Calculated properties

| Compound | Symmetry | Method | Drude plasma energy ħΩ_p [eV] | Square root of the mean-square Fermi velocity [×10⁵ m/s] | Product of resistivity and mean free path [×10⁻¹⁶ Ω m²] | min. plasma freq. [eV] | ħω_p (max) [eV] | ρλ product along the best axis [×10⁻¹⁶ Ω m²] |
|---|---|---|---|---|---|---|---|---|
| La₅CO₄ | Immm | r²SCAN | 4.71 | 6.61 | 15.2 | 4.23 | 5.20 | 12.6 |
| La2Zn4Ga3Ge | P-4m2 | r²SCAN | 3.98 | 6.33 | 21.4 | 3.27 | 4.30 | 19.3 |
| intermetallic BaMg₂Ni₉ | R3̄m | r²SCAN | 3.09 | 2.52 | 15.2 | 2.66 | 3.28 | 13.5 |
| intermetallic Mg₂HfFeRh₄ | P4/mmm | r²SCAN | 3.62 | 6.21 | 24.6 | 3.29 | 3.77 | 22.6 |
| scandium platinum zinc silicide Sc₃PtZn₃Si₂ | P6̄2m | r²SCAN | 2.90 | 3.63 | 23.8 | 2.73 | 3.20 | 19.4 |
| intermetallic Ta₃Au₄ | I4/mmm | r²SCAN | 3.31 | 3.22 | 15.6 | 1.75 | 3.86 | 11.4 |
| Y4RhSe2S | P2/m | r²SCAN | 2.85 | 3.39 | 22.1 | 2.50 | 3.13 | 18.7 |
| intermetallic La₂Ru₂Zn | C2/c | r²SCAN | 2.00 | 3.02 | 41.0 | 1.71 | 2.33 | 30.2 |